Simulation summary

Within DFT-PBEsol, FeCoSi (P-62m) is found to have an elastic constant C13 of 185.6 GPa, an elastic constant C33 of 261.9 GPa, an elastic constant C44 of 126.0 GPa, a largest local magnetic moment (spin contribution) of 2.220 μB, a ν_VRH of 0.322 and an aggregate compressional wave velocity V_P of 6.750 km/s.
The (100) face of tetragonal Nb-Ni compound Nb2Ni (I4/mcm) (film thickness 12.3 Å) was studied in DFT-PBEsol, where its work function Φ equals 3.77 eV.
A W-for-Hf substitution (W(Hf)) in orthorhombic ordered Hf0.5Zr0.5N (Pmmn) (site fraction 1/8) was studied in PET-OMAD-S (machine-learned potential), where its ΔE_sub equals 3.08 eV.
The (11-20) face of rhombohedral magnesium tin telluride (MgSn4Te5) (R-3m) (film thickness 8.8 Å) was studied in revTPSS (remark: doubtful: it includes the strain energy of another functional's geometry), where its specific surface energy equals 0.26 J/m^2.
A neutral Ga vacancy in AuGaSe2 (Cc) (32-atom cell) was studied in DFT-r2SCAN (remark: doubtful: the moment doesn't fit the electron count, so bands are partly filled on this k-mesh), where its total magnetic moment per cell equals 0.776 μB and its largest local magnetic moment (spin contribution) equals 0.183 μB.
trigonal titanium vanadium molybdenum nitride (TiVMo2N4) (P3m1) was studied in DFT-PBEsol, where its density of states within about 0.4 eV of the Fermi energy equals 0.506 states/eV per atom.
Within BEEF-vdW, the (110) face of orthorhombic Sr-Zn-Ga compound SrZnGa2 (Cmcm) (film thickness 8.5 Å) (remark: doubtful: it includes the strain energy of another functional's geometry) is found to have a specific surface energy of 0.67 J/m^2.
Sr2InNbO6 (P21/c) was studied in DFT-HSE06, where its computed lowest direct bandgap equals 5.502 eV.
A neutral Fe monovacancy (V(Fe)) in cubic ordered FeGa0.5Al0.5 (Fm-3m) (supercell size: 32 atoms) was studied in DFT-r2SCAN (remark: doubtful: the cell, or its vacuum, may be too small for this result), where its largest local magnetic moment (spin contribution) equals 2.908 μB.
Within optB88-vdW, the (110) face of cubic lithium copper silicide (LiCu2Si) (Fm-3m) (film thickness 4.0 Å) (remark: doubtful) is found to have a density of states within about 0.2 eV of the Fermi energy of 0.273 states/eV per atom.
The (100) face of tetragonal Ir-Ni compound Ir3Ni (I4/mmm) (film thickness 9.4 Å) was studied in MACE-MPA-0 (machine-learned potential), where its specific surface energy equals 2.59 J/m^2.
orthorhombic titanium iridium phosphide (TiIrP) (Pnma) was studied in DFT-PBEsol, where its density of states within about 0.4 eV of the Fermi energy equals 0.395 states/eV per atom.